DFT results

We ran a mean-field microkinetic model on r²SCAN+rVV10//rev-vdW-DF2 (worse than guessing on published processes) on rhodium thermal ALD on the Rh(211) surface by alternating Rh(CH2CHCH2)(CO)2 and O3 pulses (doses: 10 Pa for 2 s then 100 Pa for 10 s, with 5 s purges) (remark: this model missed its lab check; every site acts as a step edge in the model; the precursor already loosens a ligand as it lands; the model has no sink for the precursor's carbon, so any that stays limits growth; no sign that the precursor is stable; saturation is unsure, as dense layers rebuild the surface; the slab's lower magnetic state isn't used) and found that its upper bound of the ALD temperature window, 50–400 °C scan is 400 °C.